DFT results

Compound & Symmetry & System & Method & Surface formation energy [J/m2] \\
\hline
Hf-Ru-Ga compound HfRu$_3$Ga$_2$ & P$\bar{3}$m1, no. 164 & (0001) facet, terminated by half a layer of Ru over Ga & DFT (r2SCAN) & 2.42 \\